[r2SCAN+rVV10//rev-vdW-DF2] reaction AlH2(iPr-amd)* → AlH2* + iPr-amd* on Al-terminated Ni2Al3(10-11), iPr-amd: N,N'-diisopropylacetamidinate (remark: this method puts whole depositions too far uphill): reaction energy with each species adsorbed separately = -0.41 eV
[r²SCAN] Al substituting for Co at the coincidence interface of B20 CoSi(001) with N-terminated TiN(111), substituting on the most compressed Co site, one solute atom per 1.15 nm², matched at 6:15 surface cells, rotated by 0°, TiN strained by 1.5% and -2.4% (remark: not checked against measurements; an idealized interface, with no sites tried inside the TiN; r2SCAN probably overstates its magnetism; may not be fully relaxed; the host has moments that may be an artifact; the interface was relaxed in a higher electronic state; the solute relaxes over 1 Å off that site): energy change on moving the solute from a substitutional site in bulk CoSi to the segregation site = -2.12 eV